DFT results

[r²SCAN+rVV10] pristine TiN(100) surface, reaction SiCl3* → SiCl2* + Cl* (further dissociation; following Si2Cl6 → SiCl3* + SiCl3*; the grafted Si is bonded to no atom of the surface; SiCl3 = trichlorosilyl), lateral cell area of 1.16 nm² (remark: its electronic state is in doubt): net charge of the reacting Ti atom from Bader analysis of the transition state = 1.86 e, net charge of the reacting Si atom from Bader analysis of the transition state = 1.40 e, net charge of the reacting Cl atom from Bader analysis of the transition state = -0.68 e
[r²SCAN+rVV10] H-covered Ge(001)-2×1, neutral Al atom on Ge's site, 1.28 nm² cell (remark: this method missed its lab check): surface-layer segregation energy, referenced to the ninth layer, negative if favourable = 0.08 eV, segregation energy from the ninth to the second atomic layer, negative if favourable = 0.09 eV, energy change on moving the atom from the ninth to the third layer, between dimer rows = -0.20 eV, segregation energy from the ninth to the third atomic layer (under a dimer row), negative if favourable = 0.32 eV, segregation energy from the ninth to the fourth atomic layer (between the dimer rows), negative if favourable = -0.05 eV, energy change on moving the atom from the ninth to the fourth layer, beneath a dimer row = 0.20 eV
[r²SCAN+rVV10] Ta(110) surface carrying 9.8 adsorbed oxygen atoms per nm², with no termination before adsorption, A = 0.92 nm² per surface cell (remark: this method missed its lab check on level shifts): vacuum level relative to the Fermi level = 4.75 eV, Δφ vs. the unmodified surface = -0.20 eV
[HSE06 on r²SCAN geometries] tantalum-doped cubic SrTiO3 (space group Pm-3m), 6.25% Ti-site substitution, 1.0×10²¹ cm⁻³, without spin-orbit coupling, periodic arrangement of neutral dopant atoms, undoped bulk r2SCAN cell dimensions (remark: this method missed its lab check; forms that distort the whole host were lower): E_F − E_VBM = 3.578 eV, optical effective mass of electrons m*_opt = 0.669 m_e, bare plasma energy = 1.47 eV
[ωB97M-V//r²SCAN+rVV10] bulk crystalline MgF2 [P42/mnm], etch reaction MgF2(s) + PEt3(g) → MgF2(PEt3)(g) (remark: only r2SCAN+rVV10 has a lab check's verdict): overall reaction energy per atom removed = 3.05 eV
[DFT-HSE06] indium gallium zinc oxide [P2/m], F(i)–F(O), cation-ordered model, O sublattice site surrounded by 2 Ga + 2 Zn at 1.99 Å on average, spin moment 2 μB at charge +2 and 1 μB at charge +1, higher-energy local minimum at charge +1 (remark: from an extrapolated curve; such barriers missed their lab check, and real ones can be far lower): classical e⁻ capture barrier (CCD curve crossing, q_initial = +2) = 0.59 eV, ΔE_b for e⁻ capture (Marcus), initial charge state +2 = 0.64 eV, classical barrier to hole trapping by the defect in charge state +1, from configuration-coordinate curves = 0.22 eV, nonradiative hole capture barrier in the Marcus approximation, charge state +1 before capture = 0.22 eV
[r²SCAN+rVV10] H/Si0.5Ge0.5(100)-(2×1) at a coverage of one H on each dimer atom, etch step (*Si)SiH3 → *SiH + SiH2(g) (SiH2 leaving; once the site has reacted with 2 H2), at the Si initially bonded to H at 1.48, 1.49 and 1.49 Å and to Si at 2.35 Å, breaking its 1.48 Å and 2.35 Å bonds, 1.22 nm² cell (remark: its k-points omit Γ, so the gap may be too wide; one random arrangement of the alloy): energy of the highest occupied state of the initial slab, referenced to vacuum = -5.10 eV, E_LUMO − E_vac of the slab before reaction = -3.30 eV
[r²SCAN+rVV10] amorphous SiO2 with an areal OH density of 4.1 groups/nm², reaction O-H* + O-WCl5* → (O)2WCl4* + HCl (later ligand exchange; following O-H* + WCl6 → O-WCl5* + HCl; the grafted W is bonded to one O of the surface), lateral cell area of 1.45 nm² (remark: may be largely strain; one patch of a glass that a learned potential made): zero-point correction to ΔE_rxn, to the separated products = -0.14 eV
[PBE0-D3(BJ)/SMD//B3LYP-D4] reaction Si(SiH3)F2-SiH3 + H2O (Si-Si cleavage, aqueous, Si cluster model), with 1 more explicit water, in pure H2O, direct path bypassing any adduct (remark: this method missed its lab check): Gibbs free energy of association of the separated reactants into the reactant complex at 25 °C = 21.1 kJ mol⁻¹, Gibbs energy of the transition state relative to the separated reactants (Si-O forming, Si-Si breaking and H transfer, 25 °C) = 108.3 kJ mol⁻¹, free energy of the product complex with respect to the isolated reactants at 25 °C = -87.2 kJ mol⁻¹
[DFT-HSE06] defect complex of N_O and H near the interface of amorphous Al2O3 on amorphous InGaZn4O7, a-InGaZn4O7 side of interface 1, d = 2.2 Å (remark: one site in one model): total spin magnetic moment (q = 0) = 0.00 μ_B
[optB88-vdW on rev-vdW-DF2 geometries] bare m-ZrO2(-111) surface, ordered monolayer of the phosphonic acid C7H9O3P (R-PO(OH)2 → RPO3H* + H*, R = benzyl, H* on a surface anion), 4.51 molecules per square nanometre, with 2 in the computational cell (remark: this kind of calculation missed its lab check; such changes were mostly too negative; a proton has passed between the heads, so the equation gives their average form): work function change upon coating (vacuum level shift, no band bending) = -0.83 eV
[r²SCAN on HSE06 geometries] cubic diamond (carbon), point defect Ga(C), charge 0, spin 1/2, about C3v symmetry, nucleus: C with 3 C at 1.50 to 1.52 Å and 1 Ga at 1.78 Å, 2.92 Å from the atom with the most spin, mean of 3 alike: net spin within the atom's Voronoi cell = 0.031 electrons
[HSE06 ΔSCF on r²SCAN geometries] monoclinic hafnium dioxide, H(i)–La(Hf), charge 0, atom: O with 2 Hf at 1.98 to 2.10 Å and 1 La at 2.24 Å, 2.2 Å from the defect (remark: such values missed their lab check): O 1s binding energy shift with respect to the corresponding site in the pristine bulk = -0.38 eV, O 1s binding energy minus its site-averaged value in the defect-free lattice = -0.64 eV
[HSE06 on r²SCAN geometries] amorphous In-Ga oxide (In:Ga = 1:2), O atom (bonded to 3 In and 1 Ga at 1.93 to 2.37 Å), defect-free, quenched sample 4 (remark: such values missed their lab check; a learned potential made the glass): ¹⁷O quadrupole coupling C_Q (eQV_zz/h) = 2.64 MHz
[HSE06 on r²SCAN geometries] amorphous In-Zn oxide (In:Zn = 1:2), O atom (bonded to 1 In and 3 Zn at 1.94 to 2.16 Å), defect-free, quenched sample 3 (remark: such values missed their lab check; a learned potential made the glass): ¹⁷O quadrupole coupling C_Q (eQV_zz/h) = -1.25 MHz
[r²SCAN ΔSCF] amorphous gallium zinc oxide with an atomic Ga:Zn ratio of 1:1, O atom (of those within 4 Å) whose 1s level changes most at an O vacancy holding two H (charge 0) (remark: not checked against measurements; a learned potential made the glass; some sites include a lasting rearrangement of the glass): avg. ΔBE(O 1s) (8 sites, vs. mean O BE of the defect-free film) = 0.05 eV, O 1s BE shift vs. the defect-free film's O mean (lowest of 8 sites) = -0.92 eV, shift in O 1s core-electron binding energy (ΔCEBE) from the O average of the film without defects, maximum of 8 sites = 0.54 eV, 1σ spread of the O 1s core-level binding-energy shift over 8 sites = 0.52 eV